HSE06 ΔSCF on r2SCAN geometries gives a metal with a share of the trapped electrons at an O vacancy holding one H (charge -1; with two electrons trapped on metals) in amorphous InGaZnO4 with a low mass density of 5.53 g cm⁻³ (remark: not checked against measurements; a learned potential made the glass; some sites may ionize in a larger cell; some sites aren't minima in HSE06; some sites include a lasting rearrangement of the glass; most sites are probably less stable than at charge +1) a scatter (1σ) of the core-level In 3d binding-energy shift (over 32 sites where that is In) of 0.31 eV and a scatter (1σ) of the core-level Zn 2p binding-energy shift (over 12 sites where that is Zn) of 0.43 eV.